Simulation summary

1. CrMoF₇ (space group P-1, triclinic): r²SCAN+U+rVV10 cell volume per atom 13.3 A^3/atom
2. Mg₂SnGeP₄ (space group Pc, monoclinic): hybrid DFT (HSE06) theoretical direct gap E_g^dir 2.39 eV
3. BaIn₂BiSb (space group P2₁/m, monoclinic): r²SCAN+rVV10 bulk elastic modulus 32 GPa
4. Ag₄Fe₂Mo₃O₁₄ (space group R3m, rhombohedral): r²SCAN+U bulk elastic modulus 84 GPa
5. Ba₂NiGe₂P₅ (space group P2₁/c, monoclinic): DFT (r2SCAN) theoretical bandgap energy 0.00 eV
6. Ba₂GeO₃ (space group P2₁/c, monoclinic): DFT (r2SCAN) E_f -2.47 eV per atom
7. RuSi2O7 (space group P21/c): r²SCAN+rVV10 theoretical direct gap E_g^dir 1.28 eV
8. GeSi3 (space group P-6m2): DFT (r2SCAN) theoretical bandgap energy 0.55 eV
9. Pt₇Al₃O₆(10-11) slab (space group P-3m1, trigonal): DFT (r2SCAN) γ_surf 1.60 J m⁻²
10. Co₃Rh₄Be₃ (space group P4/mmm, tetragonal): DFT-PBEsol theoretical bandgap energy 0.00 eV
11. Ag2ZnSiO4 (space group Pc): hybrid DFT (HSE06) theoretical direct gap E_g^dir 2.34 eV
12. VReOsGe (space group F-43m): DFT (r2SCAN) cell volume per atom 13.8 A^3/atom
13. YMgScZrO₆ (space group R3, rhombohedral): hybrid DFT (HSE06) theoretical direct gap E_g^dir 6.30 eV, theoretical E_g (with SOC) 6.20 eV
14. NiAs-type AlP (space group P63/mmc): r²SCAN+rVV10 bulk elastic modulus 115 GPa [expt.: AlP (F-43m): bulk modulus = 95 GPa]
15. (O2)Al2F8 (space group C2): r²SCAN+rVV10 crystal density 2.60 g/cc, energy above the lowest-energy combination of other phases 85 meV per atom, cohesive energy per atom 4.25 eV per atom
16. GeNb2O5 (space group P-1): DFT (r2SCAN) E_f -2.45 eV per atom
17. Ca₂Fe₃O₇ (space group P2₁, monoclinic): DFT (r2SCAN) stabilization energy of the most stable spin configuration found, collinear or not, relative to the trial's own configuration 28.2 meV per magnetic atom, noncollinear stabilization energy with the crystal structure held fixed 0.0 meV per magnetic atom, E(lowest collinear) − E(noncollinear) 0.0 meV per magnetic atom, energy gain of noncoplanar order over the lowest coplanar or collinear state 0.0 meV per magnetic atom, E_FM − E_min (minimum over collinear and non-collinear orders) 209 meV per magnetic atom, μ₀M (noncollinearity allowed) 0.00 T
18. AsSe (space group C2/m, monoclinic): r²SCAN+rVV10 E_f -0.08 eV per atom [expt.: As4Se4 (monoclinic, P21/c): formation enthalpy = -154 kJ/mol, or -0.2 eV/atom (298.15 K)]
19. V₂Cr₃Si (space group P3m1, trigonal): DFT (r2SCAN) cell volume per atom 12.7 A^3/atom
20. Mn4Cu2Au2N (space group I4/mmm): DFT (r2SCAN) modulus of elasticity in shear 61 GPa, elastic modulus 157 GPa
21. LiCeO₂ (space group P4/mmm, tetragonal): DFT (r2SCAN) crystal density 6.18 g/cc, energy above the lowest-energy combination of other phases 123 meV per atom, cohesive energy per atom 5.71 eV per atom, electronic DOS g(E_F) 0.17 per eV per atom
22. Ni₃Mo₅N₈ (space group P6₃/mmc, hexagonal): DFT (r2SCAN) crystal density 8.24 g/cc, energy above the lowest-energy combination of other phases 91 meV per atom, cohesive energy per atom 5.35 eV per atom, electronic DOS g(E_F) 0.32 per eV per atom
23. Sr₂Zn₄Mn₂As₂Te₅ (space group I-4m2, tetragonal): hybrid DFT (HSE06) theoretical direct gap E_g^dir 1.70 eV, theoretical E_g (with SOC) 1.58 eV
24. AgCu₂PO₄ (space group P-1, triclinic): r²SCAN+rVV10 E_f -1.34 eV per atom